First-principles data

ωB97M-V//ωB97X-D3(BJ) gives the gas-phase unimolecular decomposition of the IrF(CO)3 cation to the IrF(CO)2 cation and neutral CO (remark: not checked against measurements) a dissociation energy at 0 K of 1.90 eV.

scalar-relativistic r²SCAN predicts that the isolated neutral Na–Hg diatomic system (lowest-energy state found, with respect to the isolated atoms) (remark: not checked against measurements) has an interaction energy (1.2 Å apart) of 49.74 eV, an interaction energy (1.3 Å apart) of 33.14 eV, an interaction energy (1.4 Å apart) of 22.37 eV, an interaction energy (1.5 Å apart) of 15.30 eV, an interaction energy (1.6 Å apart) of 10.59 eV and an interaction energy (1.8 Å apart) of 5.182 eV.

scalar-relativistic MP2 predicts that the isolated neutral I–Ir diatomic system (lowest-energy electronic solution found, head-on encounter, energy as ECM) (remark: not checked against measurements) has a distance of closest approach (at 300 eV) of 1.020 Å, a distance of closest approach (at 1000 eV) of 0.765 Å and a distance of closest approach (at 3000 eV) of 0.564 Å.

a collision-limit estimate on ωB97M(2)//PBE0-D3(BJ) predicts that the gas-phase reaction [Cu(triaz)]2 → 2 Cu(triaz) (triaz: 1,3-diisopropyltriazenido) (remark: not checked against measurements; the functionals disagree widely) has a log10 of an upper bound on the high-pressure rate constant in s⁻¹ (200 °C) of -28.7, a log10 of an upper bound on the high-pressure rate constant in s⁻¹ (300 °C) of -20.0 and a log10 of an upper bound on the high-pressure rate constant in s⁻¹ (400 °C) of -13.9.

LC-ωPBE-D3(BJ)/SMD//B3LYP-D4 predicts that the H3PO4-induced splitting of the Si–N bond in a water-solvated silicon nitride cluster (Si(NH2)2F-NHSiH3) (plus 6 explicit H2O, etchant conc. 1 M, proceeding associatively) (remark: this method missed its lab check; the change with temperature is unreliable; probably overstates the barrier, as another protonated group would leave first; ωB97M-V's Si-N barriers are far below those from measured etch rates) has a log10 of the Eyring rate per bond in s⁻¹ (80 °C, 1 mol/L of etchant) of 7.1 and a log10 of the Eyring rate per bond in s⁻¹ (160 °C, 1 mol/L of etchant) of 8.4.

LDA gives wurtzite Al0.67Sc0.33N in which Mg replaces 2.08% of the cations and O replaces 2.08% of the anions (zero stress, one Al31Sc16MgN47O SQS supercell, coherent switching path through the planar layered-hexagonal structure) a spontaneous polarization (half the charge switched along c) of 106.0 μC/cm².

r²SCAN+rVV10//rev-vdW-DF2 predicts that the surface step SiH2F2(ads) → SiH2F(ads) + F(ads) on CsCl-structured RuSi(110) with mixed Ru/Si termination (remark: the same calculation in rev-vdW-DF2 missed its lab check; it probably has a faster way to split) has an activation barrier from the adsorbed reactant of 1.32 eV and an energy of the transition state relative to the gas-phase reactant of -0.56 eV.

r²SCAN gives an excess Li atom in non-crystalline Al2O3 (net charge +1, mean of per-cell minimum-energy sites) (remark: this method missed its lab check; a learned potential made the glass) a distance from Li to its nearest atom of 1.86 Å.

r²SCAN on r²SCAN+rVV10 geometries gives an N atom (in C6H18HfN3; bonded to 2 C and Hf, and to Ru of the surface; one of 2 alike) of the adsorbed product of the step Hf(NMe2)4 → Hf(NMe2)3* + NMe2* on clean (0001) surface of ruthenium (coverage = 0.99/nm2) (remark: the product may have lower forms) a Bader charge of N (ground state) of -1.24 e, a Bader charge of N (with the core hole, counting its charge) of -1.20 e and an adsorbate's gain of Bader electrons with the core hole (which overstates the charge transfer) of 0.68.

r²SCAN-D4//ωB97X-D3(BJ) gives the polar dissociation of an isolated SbFCl2 molecule to SbFCl⁺ and Cl⁻ by electron impact (remark: not checked against measurements) a thermochemical threshold energy at 0 K of 8.44 eV.

r²SCAN predicts that Cu_Ir at the unstable stacking fault along the 1/6[11-2] slip path on (111) in Ir (Fm-3m) has a Bader charge of Cu (on the site nearest the fault plane) of 0.38 e, a distance from Cu to its nearest atom (on the site nearest the fault plane) of 2.67 Å, a Bader charge of Cu (far from the fault) of 0.40 e, a distance from Cu to its nearest atom (far from the fault) of 2.711 Å and a relaxation volume (far from the fault) of -1.9 Å³.

ωB97X-D3(BJ) gives the first-order saddle point along the gas-phase silylation pathway from Rh(CH2CHCH2)(CO)2 + Si2H6 to Rh(SiH3)(CO)2 + SiH3CH2CHCH2 (S = 0 pathway, step 2 of 2) a Rh-C distance (bond that the reaction breaks) of 2.20 Å, a Rh-C Mayer bond order (bond that the reaction breaks) of 1.28, a Si-Si distance (bond that the reaction breaks) of 3.19 Å, a Si-Si Mayer bond order (bond that the reaction breaks) of 0.06, a Rh-Si distance (bond that the reaction forms) of 2.36 Å and a Rh-Si Mayer bond order (bond that the reaction forms) of 0.77.

r²SCAN gives Y-terminated YSi(010) surface, CrB structure type, atomically flat and clean (slab cut with (Si) as the second layer, 0.68 Å beneath the top one, primitive surface mesh) (remark: not checked against measurements) a fraction of electrons reflected into another band of 0.12.

r²SCAN predicts that an O atom (bonded to 1 In and 3 Zn; 3.79 Å from the defect) at an O vacancy holding one H (charge +1; as H on metal; the missing O was bonded to 1 In and 3 Zn; nearest metals Zn at 1.8 Å, Zn at 2.0 Å, In at 2.2 Å, Zn at 2.6 Å and Ga at 3.3 Å) in InGaZnO4 with an amorphous structure (remark: such values missed their lab check; a learned potential made the glass; the sign means little, as η is near 1) has a quadrupole coupling C_Q of ¹⁷O of -2.34 MHz and a field-gradient asymmetry η of 0.90.

PBEsol predicts that P42/nmc-phase ZrO2 with 3.12% Sn cation substitution and uncompensated vacancies on 1.56% of the O sites (σ = 0, single SQS configuration, Zr31SnO63) (remark: not checked against measurements) has a mean optical permittivity of 5.68.

transition-state theory on HSE06-D3(BJ)//r²SCAN+rVV10 predicts that tetrakis(ethylmethylamido)hafnium adsorbed on a full inhibitor layer of aniline (bound by aniline + OH* → C6H6N* + H2O; 4.2 per nm²) on amorphous HfO2 with 6.7 OH/nm² (1.19 nm² supercell, gas pressure 10 Pa) (remark: not checked against measurements; crowded by its periodic images; one patch of a glass that a learned potential made; with estimated vibrations) has a log10 of the equilibrium fractional coverage by the intact molecule, ignoring reactions (250 °C) of -8.9.

harmonic transition-state theory on r²SCAN+rVV10//rev-vdW-DF2 gives the surface reaction Al(CH3)3(ads) + MoF6(ads) → Al(CH3)3F(ads) + MoF5(ads) on Mo(110) (remark: the same calculation in rev-vdW-DF2 missed its lab check on barriers; only an estimate, as no saddle converged) a log10 of the backward rate constant in s⁻¹ (300 °C, per site at unit coverages) of -1.2.

PBEsol predicts that wurtzite GaN alloyed with Sc at 4.17% of the cation sites (zero stress, one Ga46Sc2N48 SQS supercell, coherent switching path through the planar layered-hexagonal structure) (remark: the same calculation in r2SCAN+rVV10 missed its lab check; real films switch at far lower fields) has an intrinsic coercive field from the path's steepest slope (forward) of 37.0 MV/cm and an intrinsic coercive field from the path's steepest slope (backward) of 37.2 MV/cm.

PBEsol predicts that AlZr2 (I4/mcm) (at the r2SCAN equilibrium geometry) has a product ρλ of resistivity and mean free path (constant mean free path, along a) of 14.6 ×10⁻¹⁶ Ω m², a product ρλ of resistivity and mean free path (constant mean free path, along c) of 9.25 ×10⁻¹⁶ Ω m² and a product ρλ of resistivity and mean free path (constant mean free path, from the conductivity's mean over directions) of 12.2 ×10⁻¹⁶ Ω m².

r²SCAN+rVV10 predicts that the reaction Ti-O + H2O → Ti-OH + H-O of one molecule with one Ti-O bond in amorphous-phase TiSi2O6 (at one 2.18 Å bond picked for a low transition state and for a low product, with the attacked Ti bonded to 6 O, and the leaving O to 3 Ti at angles of 92° and 98° to the bond, in the product) (remark: a learned potential made the glass; other bonds change too) has a distance from the attacked Ti to the leaving O of 3.61 Å, a distance from the attacked Ti to the molecule's O of 2.03 Å, a distance from the molecule's O to the transferred H of 3.56 Å and a distance from the leaving O to the transferred H of 0.98 Å.

rev-vdW-DF2//r²SCAN+rVV10 gives the reaction SiH3CH3(g) → SiH3* + CH3* (dissociative adsorption; SiH3 goes to the Si rest atom and CH3 to the Si adatom) at an adatom and the nearest rest atom (bare Si and bare Si) on clean Si(111)-2×2 with adatoms (cell area 1.54 nm²) (remark: not checked against measurements) an adsorption energy before reaction (negative if bound) of -0.38 eV and a reaction energy (from the separated reactants to the product) of -1.85 eV.

r²SCAN on r²SCAN+rVV10 geometries predicts that a surface Si atom (bonded to 3 C, and to O of the adsorbate; 0.1 Å below the adsorbate-free surface's top heavy atom) beside reacted RuO4 (split into ORu (on C and Si) and 3 × OH (with H from the slab, on Si)) on 4H-SiC(0001), with one H on each top Si atom (coverage 1.02 per nm²) (remark: other products may be lower) has a Bader charge of Si (ground state) of 2.88 e and a Bader charge of Si (with the core hole, counting its charge) of 2.11 e.

transition-state theory on r²SCAN+rVV10 predicts that the reaction HfI4 → HfI3* + I* at a full inhibitor layer of acetic acid (bound by AcOH → C2H3O2* + ½ H2; 6.7 per nm²), less one molecule per cell, on bare Cu(111) (1.48 nm² cell, gas at 10 Pa) (remark: not checked against measurements; from a constrained structure, not a true saddle; the inhibitors move aside, over an unknown barrier; the top may be a constrained point on the way into the layer; with estimated vibrations) has a log10 of the net rate per site in s⁻¹, ignoring competing reactions (150 °C) of 0.6, a log10 of the net rate per site in s⁻¹, ignoring competing reactions (250 °C) of 0.5 and a log10 of the net rate per site in s⁻¹, ignoring competing reactions (350 °C) of 0.4.

PBEsol ΔSCF on r²SCAN+rVV10 geometries gives a surface Si atom (bonded to 3 Co and 3 Si, and to C of the adsorbate; 0.1 Å below the adsorbate-free surface's top heavy atom; one of 2 alike) beside intact adsorbed hexafluorobutadiene on clean Si-Co-Si trilayer-terminated CoSi2(111) (coverage = 0.91/nm2) (remark: its lab check passed, but had no case like this; at best metastable, as a reacted form is lower) a core-level Si 2p3/2 binding energy (from the Fermi level, calibrated to one measured line) of 99.20 eV and a core-level Si 2p3/2 binding-energy shift (relative to the substrate's own line) of -0.37 eV.

r²SCAN + one-dimensional multiphonon theory with HSE06 coupling gives S on O's site in bixbyite In2O3 (Ia-3) (net spin 0 μB at charge +2 and 1 μB at charge +1) (remark: one charge is never the lowest (negative U); the host also self-traps holes; the repulsion is overstated; such values missed their lab check badly, and real capture can be far faster) a direct multiphonon capture cross-section at 300 K (hole capture at charge +1) of 3.5e-23 cm².

LAK + defect scattering theory predicts that Ru_i in Al3Ru2 (I4/mmm) (remark: not checked against measurements) has a residual resistivity in the dilute limit (averaged over directions) of 63.6 μΩ cm per at.%.

HSE06 on r²SCAN geometries predicts that an In atom (neighbours O at 2.00, 2.01, 2.13, 2.14 and 2.55 Å; nearest metal Ga at 3.24 Å; 3.0 Å from the defect) at an O vacancy (charge +2; the missing O was bonded to 4 In; nearest metals In at 2.3 Å, In at 2.3 Å, In at 2.5 Å, In at 3.0 Å and In at 3.2 Å) in amorphous indium gallium oxide with an atomic In:Ga ratio of 3:1 (remark: such values missed their lab check, which had only other elements; a learned potential made the glass; includes a lasting rearrangement of the glass) has a quadrupole coupling C_Q of ¹¹⁵In of -436 MHz and a field-gradient asymmetry η of 0.37.

r²SCAN+rVV10 gives the reaction O-H* + Ru(EtCp)2 → O-Ru(EtCp)* + EtCpH (Ru(EtCp)2 = bis(ethylcyclopentadienyl)ruthenium) at a full inhibitor layer of butylphosphonic acid (bound by BuPO3H2 + OH* → PC4H10O3* + H2O; 1.4 per nm²) on amorphous WO3 with 4.1 × 10¹⁴ OH/cm² (model of W native oxide) (surface cell area 1.46 nm²) (remark: not checked against measurements; from a constrained structure, not a true saddle; one patch of a glass that a learned potential made) a transition-state energy (relative to the separated reactants) of 0.22 eV and a shift of the transition-state energy by the inhibitor (inhibited less uninhibited surface, each at its best site) of 0.34 eV.

CCSD(T)//ωB97X-D3(BJ) gives electron-impact ion-pair formation from gas-phase TaF2(OH) yielding TaF2⁺ and OH⁻ (remark: not checked against measurements) a thermochemical threshold energy at 0 K of 11.93 eV.

r²SCAN+rVV10 gives the reaction PH2C(CH3)3(g) → PHC(CH3)3* + H* (dissociative adsorption; PHC(CH3)3 goes to the In atom and H to the P atom) at the two atoms of one dimer (bare In and bare P) on clean InP(001)-2×4 with mixed dimers (2.77 nm² cell) (remark: this method missed its lab check on barriers) an activation barrier (from the adsorbed state) of 1.12 eV, a transition-state energy (relative to the separated reactants) of 0.09 eV and a reverse barrier of 0.96 eV.

r²SCAN-D4//PBE0-D3(BJ) gives the gas-phase reaction [B(SMe)3]2 → 2 B(SMe)3 (remark: not checked against measurements; the dimer is a loose pair) a dissociation enthalpy at 298 K of 29.3 kJ/mol.

rev-vdW-DF2 gives Mo(C6H6)(CO)3(s) (molecular solid, space group: P21/m, formula units per primitive cell: 2) (remark: this method missed its lab check on differences between like compounds; melting and decomposition are ignored; this method overstates metal-organics' vapor pressures, on average over tenfold; a very soft mode may overstate the entropy and pressure; this functional's sublimation energies depend on the pseudopotentials) a log10 of the vapor pressure in Pa (25 °C) of -2.4, a log10 of the vapor pressure in Pa (75 °C) of 0.2, a log10 of the vapor pressure in Pa (125 °C) of 2.1, a log10 of the vapor pressure in Pa (175 °C) of 3.5 and a sublimation temperature at a vapor pressure of 1 Torr of 400 K.